Computed values

We ran r2SCAN+rVV10 on adsorbed acetic acid on the bare (0001) surface of rhenium (coverage 0.95 per nm², intact) (remark: at best metastable, as a reacted form is lower in r2SCAN+rVV10) and found that its E$_{def}$(surface) is 0.09 eV, its adsorbate deformation energy is 0.14 eV, its adsorbate-surface interaction energy relative to the deformed fragments is -1.34 eV and its ΔE$_{c}$,nl on adsorption (nonlocal dispersion term) is -0.31 eV.
We ran r2SCAN+rVV10 on SiH$_{2}$Cl$_{2}$ on the AlN(0001) surface with 3/4 ML OH and 1/4 ML H$_{2}$O on the top Al atoms (coverage 1.00 per nm², intact) (remark: the slab has an unscreened polarization field; the surface is metastable, as it has a lower form; at best metastable, as a reacted form is lower in r2SCAN+rVV10; a bond of the surface opens) and found that its E$_{def}$(surface) is 2.63 eV, its adsorbate deformation energy is 3.21 eV, its adsorbate-surface interaction energy relative to the deformed fragments is -6.51 eV, its ΔE$_{c}$,nl on adsorption (nonlocal dispersion term) is -0.32 eV, its zero-point vibrational energy difference upon adsorption is 0.06 eV and its highest normal-mode wavenumber of the adsorbate in the harmonic approximation is 2134 1/cm.
When HfCp(NMe2)3 adsorbed on bare GaN(10-10) (coverage 0.55 per nm², intact) is calculated with r2SCAN+rVV10 (remark: partly dissociated, with a bond stretched by over 18%; at best metastable, as a reacted form is lower in r2SCAN+rVV10), the E$_{def}$(surface) is 0.94 eV, the adsorbate deformation energy is 4.02 eV, the adsorbate-surface interaction energy relative to the deformed fragments is -8.61 eV and the ΔE$_{c}$,nl on adsorption (nonlocal dispersion term) is -1.08 eV.
When acetic acid adsorbed on a free monolayer of MoSe2 (coverage 0.66 per nm², intact) is calculated with r2SCAN+rVV10, the E$_{def}$(surface) is 0.00 eV, the adsorbate deformation energy is 0.00 eV, the adsorbate-surface interaction energy relative to the deformed fragments is -0.31 eV and the ΔE$_{c}$,nl on adsorption (nonlocal dispersion term) is -0.21 eV.
We ran r2SCAN+rVV10 on HCOOH adsorbed on a free monolayer of WS2 (coverage 0.72 per nm², intact) and found that its E$_{def}$(surface) is 0.00 eV, its adsorbate deformation energy is 0.00 eV, its adsorbate-surface interaction energy relative to the deformed fragments is -0.24 eV, its ΔE$_{c}$,nl on adsorption (nonlocal dispersion term) is -0.14 eV, its zero-point vibrational energy difference upon adsorption is 0.01 eV and its highest normal-mode wavenumber of the adsorbate in the harmonic approximation is 3580 1/cm.
We ran r2SCAN+rVV10 on adsorbed PH$_{3}$ on a bare α-Al$_{2}$O$_{3}$ (1$\bar{1}$02) surface (coverage 0.82 per nm², intact) and found that its E$_{def}$(surface) is 0.16 eV, its adsorbate deformation energy is 0.06 eV, its adsorbate-surface interaction energy relative to the deformed fragments is -1.11 eV, its ΔE$_{c}$,nl on adsorption (nonlocal dispersion term) is -0.19 eV, its zero-point vibrational energy difference upon adsorption is 0.09 eV and its highest normal-mode wavenumber of the adsorbate in the harmonic approximation is 2472 1/cm.
When N$_{2}$O adsorbed on an amorphous HfO$_{2}$ surface carrying 6.7 F per nm² (coverage 0.84 per nm², intact) is calculated with r2SCAN+rVV10 (remark: one small patch, and a learned potential made the glass; the surface is metastable, as it has a lower form), the E$_{def}$(surface) is 0.07 eV, the adsorbate deformation energy is 0.01 eV, the adsorbate-surface interaction energy relative to the deformed fragments is -0.68 eV, the ΔE$_{c}$,nl on adsorption (nonlocal dispersion term) is -0.15 eV, the zero-point vibrational energy difference upon adsorption is 0.03 eV and the highest normal-mode wavenumber of the adsorbate in the harmonic approximation is 2377 1/cm.
When pentakis(dimethylamino)tantalum (PDMAT) adsorbed on the bare Ti(0001) surface (coverage 0.84 per nm², intact) is calculated with r2SCAN+rVV10 (remark: partly dissociated, with a bond stretched by over 18%; may include a change of the slab's magnetic state; the slab's magnetism is unchecked; the slab's magnetism is probably much exaggerated; at best metastable, as a reacted form is lower in r2SCAN+rVV10), the E$_{def}$(surface) is 1.37 eV, the adsorbate deformation energy is 4.89 eV, the adsorbate-surface interaction energy relative to the deformed fragments is -8.09 eV and the ΔE$_{c}$,nl on adsorption (nonlocal dispersion term) is -1.31 eV.